Calculated properties

Hf5Si3 [P63/mcm, #193] by rev-vdW-DF2 → top of the phonon spectrum, neglecting LO/TO splitting 371 cm^-1, zero-point vibrational energy (ZPVE) 0.035 eV atom⁻¹, vibrational contribution to the molar entropy at 298 K, per mole of formula units 256.3 J/(mol K)
Al2Ti [Cmmm], Al vacancy, site of multiplicity 4 and symmetry m2m, with the a axis shorter than b by RPBE + dilute-defect thermodynamics (remark: the same calculation in r2SCAN missed its lab check on diffusion in compounds) → E_f^eff (300 °C, stoichiometric) 2.11 eV, effective defect formation energy E_f,eff from the local Arrhenius slope of concentration at 300 °C, off-stoichiometric with 0.2 at.% excess Al 2.47 eV, effective defect formation energy E_f,eff from the local Arrhenius slope of concentration at 300 °C, off-stoichiometric with 0.2 at.% excess Ti 1.75 eV
the gas-phase reaction Ru(Me-amd)2(CO)2 + NH3 → Ru(NH2)(Me-amd)(CO)2 + HMe-amd, Me-amd: N,N'-dimethylacetamidinato by PBE0-D3(BJ) → magnitude of the imaginary frequency at the transition state 860 cm^-1, length of the N-H bond being cleaved at the first-order saddle point 1.313 Å, length of the Ru-N bond being cleaved at the first-order saddle point 3.230 Å, TS N-H bond distance (bond being made) 1.232 Å, TS Ru-N bond distance (bond being made) 2.118 Å
gaseous YO, name: yttrium monoxide by CCSD(T)//ωB97X-D3(BJ) (remark: not checked against measurements) → IP_vert 6.13 eV, AIE 6.12 eV, vertical electron affinity (VEA) 1.32 eV, adiabatic electron affinity 1.37 eV, VDE of the anion 1.39 eV
gas-phase dissociation Sb(SiMe3)3 → Sb(SiMe3)2 + SiMe3 by B2GP-PLYP-D3(BJ)//ωB97X-D3(BJ) (remark: not checked against measurements) → dissociation energy at 0 K 2.79 eV
B adatom on Mo(321) by rev-vdW-DF2 → Bader charge on the adsorbate (net) -0.74 e, ΔΦ_ads at an area of 1.11 nm² per adsorbate 0.09 eV, highest harmonic wavenumber of the adsorbate 495 cm^-1
Si(110)/SiO2 interface, Si dangling bond (backed by three Si, a centre of the Pb family) near the interface, 0.9 Å into the Si from interface 1, total charge 0, reaction: Si• + NH3 → Si-NH2 + H by HISS (remark: one path at one site in one model; the released atom ends up bonded, not free; an end point may not be fully relaxed; the path dips below its start; not checked against measurements) → ΔEIS vs. DB⁰ + NH3(g) 0.37 eV
H_i in the interfacial region of GeO2 on Ge(001), 6.3 Å from interface 1 into the Ge, q = +1: bonded to 2 Ge, q = -1: bonded to 1 Ge by DFT-r2SCAN (remark: one site in one model; one charge is only metastable; the same calculation in HSE06 missed its lab check) → Fermi energy relative to the Ge VBM at which charge states +1 and 0 are equally stable 0.29 eV
4H-SiC, arsenic at the carbon position, 4H, hexagonal C site, charge state +1 by r2SCAN + T-matrix (remark: not checked against measurements; the defect's scattering is probably a little low; a weak resonance can come from the cell's size) → resonant frequency of phonon–defect scattering 5.4 THz
WSi2 [I4/mmm, #139], randomly placed interstitial N atoms, c = 3.2/100 per lattice site by DFT-PBEsol → density of states at the Fermi level 0.13 states/(eV atom)
Mo3Al [Pm-3n, #223], (211) surface plane, outer planes as cut: Mo2/Mo2/Al2Mo2/Mo2 at depths of 0.0/1.0/1.5/2.0 Å by r2SCAN+rVV10//rev-vdW-DF2 (remark: not checked against measurements) → surface formation energy (at mid-range chemical potentials) 3.73 J m-2
amorphous indium gallium zinc oxide with an atomic ratio of In:Ga:Zn = 1:4:1, O vacancy holding one H (charge 0; as H on metal; the missing O was bonded to 1 In and 3 Ga; nearest metals Ga at 1.8 Å, Ga at 2.0 Å, Ga at 2.4 Å, In at 2.5 Å and Ga at 3.3 Å) by LAK on r2SCAN geometries (remark: not checked against measurements; a learned potential made the glass; this form is never the stable one in HSE06) → In, Ga and H hyperfine-induced ESR width (SD of the full spectrum about its centre) 99.7 mT, rms width of the whole ESR spectrum from In, Ga and H hyperfine coupling with the dominant nucleus omitted 18.0 mT, spin participation ratio (as a fraction of a cell of about 170 atoms) 0.034
amorphous In-Ga oxide (In:Ga = 1:5), O atom (bonded to 3 Ga; 2.23 Å from the defect) at an O vacancy holding one H (charge +1; as H on metal; the missing O was bonded to 3 Ga; nearest metals Ga at 2.0 Å, Ga at 2.2 Å, Ga at 2.7 Å, Ga at 3.0 Å and Ga at 3.3 Å) by DFT-r2SCAN (remark: not checked against measurements; a learned potential made the glass; includes a lasting rearrangement of the glass; without the cell's charged background, about 0.2 eV higher per unit of positive charge; with the core hole its sign may differ) → initial-state ΔBE(O 1s) vs. the O mean in the defect-free film 0.72 eV, initial-state O 1s core-level shift (CLS) from the same atom's binding energy in the pristine structure 0.66 eV
fourth intermediate in the aqueous cleavage of the Si-N bond of SiF3-N(SiH3)2 (a cluster model of silicon nitride) by water (helped by ethylenediamine), 3 further explicit waters, etchant at 1 mol/L, associative path; at this point: adduct by ωB97M-V/SMD//B3LYP-D4 → Si(central)–N(leaving) Wiberg index 0.38, intrinsic atomic orbital (IAO) charge on the Si center 1.90 e, IAO-derived partial atomic charge on the N being displaced -1.10 e
α-cristobalite SiO2(101) surface with 4.9 single silanols/nm², etch step (*O)3Si(NH2) + HCl(g) → (*O)3SiCl + NH3(g) (HCl replacing NH2), lateral cell size: 1.63 nm² by r2SCAN+rVV10 (remark: the saddle covers only a later part of the step) → zero-point correction to the activation barrier (from the start of the path) -0.01 eV, zero-point vibrational energy (ZPVE) contribution to the transition state energy relative to isolated reactants 0.16 eV
amorphous indium gallium zinc oxide with an atomic ratio of In:Ga:Zn = 4:2:3, O atom (bonded to 2 In and 1 Ga; 2.53 Å from the defect) at interstitial H (charge -1; as H on metal; nearest metals In at 1.8 Å, In at 2.2 Å, Zn at 2.4 Å, In at 2.5 Å and In at 3.1 Å) by DFT-r2SCAN (remark: not checked against measurements; a learned potential made the glass; usually not the lowest form at this charge; without the cell's charged background, about 0.2 eV higher per unit of positive charge; with the core hole its sign may differ) → initial-state ΔBE(O 1s) vs. the O mean in the defect-free film -0.19 eV, initial-state O 1s core-level shift (CLS) from the same atom's binding energy in the pristine structure -0.51 eV